the Al self-interstitial atom diffusing along the Σ5 (310) symmetric [001] tilt grain boundary in RhAl with the CsCl structure was studied in RPBE (remark: not checked against measurements), where its defect segregation energy with respect to bulk RhAl (negative = bound) equals -6.78 eV.